1. LaY2TaO7 (Cmcm), holes: r2SCAN + SOC thermopower S with 1e+18 carriers/cm³ at 600 K 683 uV/K, thermopower S with 1e+19 carriers/cm³ at 600 K 485 uV/K, thermopower S with 1e+20 carriers/cm³ at 600 K 290 uV/K, thermopower S with 1e+21 carriers/cm³ at 600 K 125 uV/K
2. Cs2YbCl4 (I4/mmm, No. 139), p-type conduction: r2SCAN + SOC (remark: The undoped crystal's own electrons and holes change the coefficient by 10 μV/K or more up to 10¹⁹ per cm³ at 300 K, up to 10²¹ at 600 K and up to 10²¹ at 900 K, and the second set's often at heavier doping and lower temperature too. Those values, of which some even have their sign reversed, hang on the gap, and on giving electrons and holes the same relaxation time. r2SCAN usually makes a gap too narrow. HSE06 gives these bands a gap of 2.19 eV; The holes are so heavy that they may hop rather than move in bands, which the calculation assumes) thermopower S with 1e+18 carriers/cm³ at 900 K -194 uV/K, thermopower S with 1e+19 carriers/cm³ at 900 K -197 uV/K, thermopower S with 1e+20 carriers/cm³ at 900 K -223 uV/K, thermopower S with 1e+21 carriers/cm³ at 900 K -188 uV/K
3. FeSbO4 (Cmmm, No. 65), at 600 K: r2SCAN+U κL along a in a single 100 nm grain 8.2 W/mK, intragranular κ_lat along the b axis (grain size 100 nm) 6.0 W/mK, c-axis κph within one 100 nm crystallite 13 W/mK
4. ZnGaAsS (R3m, No. 160): DFT-r2SCAN static dielectric constant κ 11.0
5. BaPd5 (P6/mmm, No. 191): DFT-r2SCAN (remark: without LO-TO splitting) top zone-centre optical mode 223 cm-1
6. CdTe (P6_422, No. 181), p-type conduction: r2SCAN + SOC (remark: The undoped crystal's own electrons and holes change the coefficient by 10 μV/K or more up to 10¹⁹ per cm³ at 900 K, and the second set's often at heavier doping and lower temperature too. Those values hang on the gap, and on giving electrons and holes the same relaxation time. r2SCAN usually makes a gap too narrow. HSE06 gives these bands a gap of 0.81 eV) maximum power factor per unit relaxation time (PF/τ) at 300 K 9.1 ×10¹⁰ W/(m K² s), maximum power factor per unit relaxation time (PF/τ) at 600 K 19 ×10¹⁰ W/(m K² s), maximum power factor per unit relaxation time (PF/τ) at 900 K 27 ×10¹⁰ W/(m K² s)
7. MnSeS (R3m, No. 160), at 600 K: r2SCAN+rVV10 wavenumber below which vibrational modes carry 50% of the heat current 73 cm-1, wavenumber below which vibrational modes carry 90% of the heat current 125 cm-1
8. CaCu2SiSe4 (I-42m): DFT-r2SCAN static dielectric constant κ 10.3